| Formula | System | Functional | Dopant acceptor level above the valence-band top [eV] | Defect's deepest level, from the nearer band edge [eV] |
|---|---|---|---|---|
| hexagonal gallium nitride | C_N | r²SCAN+rVV10, against HSE06's band edges | 0.96 | 0.96 |